Computed values

Task: estimate the PET-MAD-S 1.6+D3(BJ) (machine-learned potential) result for β-cristobalite SiO2 [I-42d] (uniaxial strain ∥ [110]: +2%).
Answer: E_strain 1.356 meV per atom and uniaxial stress (tension positive) 1.230 GPa

Task: estimate the SevenNet-0 (machine-learned potential) result for In3GaP2Sb2 [R3m] (biaxial ε∥ = +2.4%, (0001) plane).
Answer: E_strain 6.973 meV per atom and average in-plane normal stress (+ tensile, − compressive) 1.500 GPa

Task: estimate the r2SCAN result for CdO [I4/m] (uniaxial strain ∥ [100]: +2.4%).
Answer: E_strain 1.568 meV per atom and uniaxial stress (tension positive) 1.195 GPa

Task: estimate the PBEsol result for MgPbSn2Te4 [P2/m] (biaxial ε∥ = +4.5%, (001) plane).
Answer: E_strain 21.72 meV per atom and average in-plane normal stress (+ tensile, − compressive) 2.473 GPa

Q: What does PET-OMat-S (machine-learned potential) give for Nb3Rh [Pm-3n] (+1% uniaxial strain along [110])?
A: The E_strain is 1.172 meV per atom and the uniaxial stress (tension positive) is 2.157 GPa.

Q: What does HSE06 give for IrIn6 [P4/mmm] (biaxial ε∥ = +3%, (110) plane) (remark: doubtful)?
A: The E_strain is 8.475 meV per atom.

Task: estimate the r2SCAN result for AgCuSc2Se4 [I-42m] (uniaxial strain ∥ [001]: +1.5%).
Answer: E_strain 0.402 meV per atom and uniaxial stress (tension positive) 0.340 GPa

Task: estimate the PBEsol+D3 result for LiAg3I4 [I-42m] (+3% biaxial strain in the (001) plane, other dimensions held).
Answer: E_strain 10.38 meV per atom and average in-plane normal stress (+ tensile, − compressive) 1.489 GPa

Task: estimate the PET-OMAD-S (machine-learned potential) result for Y6InBiO2 [Fm-3m] (uniaxial strain ∥ [110]: -0.5%).
Answer: E_strain 0.173 meV per atom and uniaxial stress (tension positive) -0.558 GPa

Task: estimate the r²SCAN+D3(BJ)+SOC result for weberite-type La3TaO7 (uniaxial strain ∥ [100]: -1%).
Answer: E_strain 0.834 meV per atom and uniaxial stress (tension positive) -1.779 GPa

Task: estimate the SevenNet-0+D3(BJ) (machine-learned potential) result for GaAl2BP4 [P3m1] ((0001)-plane biaxial strain: +1.5%, cell clamped out of plane).
Answer: E_strain 4.929 meV per atom and average in-plane normal stress (+ tensile, − compressive) 2.874 GPa

Task: estimate the PBEsol result for cubic ZnS (uniaxial strain ∥ [001]: +1%).
Answer: E_strain 0.321 meV per atom and uniaxial stress (tension positive) 0.598 GPa